Computed values

We ran WC on Cs2Rb2TeSSe4 [Cm, monoclinic] (remark: doubtful: it includes the strain energy of another functional's geometry) and found that its energy of mixing from Rb4TeSSe4 and Cs4TeSSe4 in the Cm structure is 3.911 meV/atom.